Simulation summary

1. RbKS (P42/mmc, no. 131): WC calculated lowest direct bandgap 2.125 eV
2. thortveitite-type Y2Si2O7: HISS calculated lowest direct bandgap 7.493 eV
3. BaVBiO6 (P312): WC calculated lowest direct bandgap 1.065 eV
4. Al7N2P4As (R3m): DFT-r2SCAN (remark: doubtful: the gap is so narrow that the bands may be crossed or inverted) calculated lowest direct bandgap 0.130 eV
5. Mg2Cd2HgTe5 (R3m): DFT-PBEsol calculated lowest direct bandgap 0.514 eV
6. Al4P2AsSb (Pmm2), at 2 GPa: DFT-PBEsol calculated lowest direct bandgap 0.547 eV
7. SrYAgS2Se (Cmcm, no. 63): CAM-B3LYP calculated lowest direct bandgap 5.348 eV
8. SiTiN2O (I4mm, no. 107): TASK calculated lowest direct bandgap 3.045 eV
9. BaTa2O6 (P-31m): DFT-r2SCAN calculated lowest direct bandgap 4.914 eV [expt.: BaTa2O6 (tetragonal, P4/mbm): band gap = 3.8 eV]
10. Li3LaAs2 (P-3m1, no. 164): DFT-r2SCAN calculated lowest direct bandgap 1.214 eV
11. In4GaP4As (I-4m2): DFT-HSE06 calculated lowest direct bandgap 1.232 eV
12. SrAgI2Br (C2, no. 5), in the BaAgI2Br lattice: r2SCAN+D3(BJ) calculated lowest direct bandgap 3.072 eV
13. Li2NaInCl6 (R3): DD-r2SCANH calculated lowest direct bandgap 7.024 eV
14. Cs2La2SSe3 (P3m1, no. 156), (0001) biaxial strain, ε_∥ = +1.5%, ε_⊥ = 0: DFT-HSE06 calculated lowest direct bandgap 3.453 eV
15. tetragonal zircon BiVO4 (I41/amd), +2.25% biaxial strain in the (001) plane: DFT-HSE06 calculated lowest direct bandgap 4.112 eV, E_strain 7.520 meV/atom, mean biaxial stress (tension positive) 3.516 GPa
16. zinc-blende ZnS (F-43m), -2% biaxial strain in the (110) plane: MS-PBEl calculated lowest direct bandgap 2.525 eV [expt.: unstrained ZnS (zinc blende, F-43m): band gap = 3.68 eV (direct, bulk)]
17. RaAuSeF (P4/nmm, no. 129): mBJ calculated lowest direct bandgap 1.085 eV
18. Be2CdS2Se (Cmc21, no. 36): DFT-HSE06 calculated lowest direct bandgap 3.721 eV
19. Mg3ZnO4 (Pmmm), +2.4% biaxial strain in the (001) plane, other dimensions held: r2SCANh calculated lowest direct bandgap 4.891 eV
20. Al2PSb (R3m): B1WC calculated lowest direct bandgap 1.374 eV
21. Rb4HClBr2 (P2/m, no. 10), uniaxial [001] strain of -3%, laterally clamped: DD-r2SCANH calculated lowest direct bandgap 6.732 eV
22. RbCsSc2Te4 (P-6m2): DFT-HSE06 calculated lowest direct bandgap 2.261 eV
23. CuAgTe4O10 (P-1, no. 2): rVV10 (remark: doubtful: the gap is so narrow that the bands may be crossed or inverted) calculated lowest direct bandgap 0.088 eV
24. GaAl3P3Sb (Amm2): PBEsol+D3(BJ) calculated lowest direct bandgap 0.427 eV